Simulation summary

orthorhombic NiCu5 in Cmmm by r2SCAN => heat of formation 0.01 eV/atom
monoclinic Ba8AsN4 in C2/m by r²SCAN+rVV10 => heat of formation -0.77 eV/atom